1. cerium tin oxide Ce₃SnO₈ in Pm3̄m: hybrid DFT (HSE06) calculated band gap 2.09 eV
2. Au2AgZn in P4/mmm, at 6 GPa: DFT-PBEsol lowest q = 0 optical phonon frequency ν_opt (minus sign if imaginary) 73.26 cm^-1